DFT results

Formula & System & Theory & Remark & Result \\
\hline
HF adsorbed on bare Ge(111), with adatoms and rest atoms (2×2) & coverage 0.60 per nm², intact & r2SCAN+rVV10 & this method missed its lab check & adsorption energy, negative when adsorption is favourable -0.32 eV \\
Al(tBu)3 adsorbed on α-cristobalite SiO2(101) with 4.9 single silanols per nm² & molecularly adsorbed at 0.61 per nm² & RPBE-D3//r2SCAN+rVV10 & the same calculation in r2SCAN+rVV10 missed its lab check & adsorption energy, negative when adsorption is favourable -1.20 eV \\
Zr(NEtMe)4 adsorbed on bare Ir(111) & molecularly adsorbed at 0.63 per nm² & rev-vdW-DF2 & the same calculation in r2SCAN+rVV10 missed its lab check & adsorption energy, negative when adsorption is favourable -3.27 eV \\
SiHBr₃ adsorbate on TaSi₂(101̄2), Si-terminated & - & optB88-vdW//rev-vdW-DF2 & the same calculation in rev-vdW-DF2 missed its lab check & surface binding energy of the adsorbate, Eb (negative if bound) -0.62 eV; formation energy E_f with respect to gaseous HBr, SiH₄ and H₂ -2.98 eV \\
SiCl₄ on non-crystalline Si₃N₄ with surface densities of 4.3 NH₂ and 4.3 NH per nm² & molecularly adsorbed at 0.86 per nm² & ωB97M-V//r2SCAN+rVV10 & not checked against measurements; one small patch, and a learned potential made the glass; the surface is metastable, as it has a lower form; a bond of the surface opens & adsorption energy, negative when adsorption is favourable -1.01 eV \\
C2H2 adsorbed on Al-terminated θ-CuAl2(001) & - & optB88-vdW//rev-vdW-DF2 & the same calculation in rev-vdW-DF2 missed its lab check & surface binding energy of the adsorbate, Eb (negative if bound) -2.25 eV; formation energy with CH₄(g) and H₂(g) as reference states 2.18 eV \\
atomic N adsorbed on Si0.5Ge0.5(100), with OH on each dimer's Si and H on its Ge, on alternate sides of the row & adsorbate loading of 0.82 per nm² & r2SCAN+rVV10 & not checked against measurements; the gap nearly closes, so it's sensitive to the cell and method; one random arrangement of the alloy; a bond of the surface opens & adsorption energy, negative when adsorption is favourable -4.60 eV; adsorption energy referenced to half a gas-phase N₂ molecule 0.19 eV \\
C-precovered Mo(110) (5.3 C per nm²) with adsorbed CO & surface cell area 1.12 nm² & r2SCAN+rVV10//rev-vdW-DF2 & the same calculation in rev-vdW-DF2 missed its lab check on clean surfaces; the surface itself rearranges; the layer has a lower arrangement that the search missed & surface binding energy of the adsorbate, Eb (negative if bound) -2.32 eV; adsorption energy difference from the bare surface (positive if weaker) -0.16 eV \\
Cl(ads) on Rh(111) predosed with I to 6.0 atoms per nm² & surface cell area 1.01 nm² & r2SCAN+rVV10//rev-vdW-DF2 & the same calculation in rev-vdW-DF2 missed its lab check on clean surfaces; the slab's lower magnetic state isn't used & surface binding energy of the adsorbate, Eb (negative if bound) -3.11 eV; adsorption energy difference from the bare surface (positive if weaker) 0.70 eV \\
Hf(OtBu)4 adsorbed on hydroxylated α-Al2O3(0001), with 15.3 bridging OH per nm² & molecularly adsorbed at 0.73 per nm² & r2SCAN+rVV10 & not checked against measurements & adsorption energy, negative when adsorption is favourable -1.12 eV \\
bare m-HfO₂(1̄11) with adsorbed N₂O & molecularly adsorbed at 0.76 per nm² & HSE06-D3//r2SCAN+rVV10 & - & adsorption energy, negative when adsorption is favourable -0.52 eV \\
benzaldehyde adsorbed on TiN(111), with a full layer of O in the places of the next N, and H on one O in three & molecularly adsorbed at 1.08 per nm² & r2SCAN+rVV10 & not checked against measurements; an idealized termination; a bond of the surface opens & adsorption energy, negative when adsorption is favourable -1.07 eV \\